DFT results

- H-covered diamond(111), neutral P atom on C's site, in-plane supercell area of 0.88 nm²: r2SCAN+rVV10 (remark: a carrier lies partly on the slab's underside; a state is metallic, and so sensitive to the k-mesh) mean length of the P atom's bonds to the host (in the second atomic layer) 1.72 Å, mean length of the P atom's bonds to the host (in the third atomic layer) 1.71 Å, mean length of the P atom's bonds to the host (in the fourth atomic layer) 1.69 Å, mean length of the P atom's bonds to the host (in the eighth atomic layer) 1.69 Å
- bare InAs(110) surface, reaction P (adatom) + As (top layer) → P (top layer) + As (adatom) (incorporation of an adatom), A = 1.57 nm² per surface cell: r2SCAN+rVV10 mean length of the P atom's bonds to the host (as an adatom) 2.56 Å, mean length of the P atom's bonds to the host (in the top layer) 2.52 Å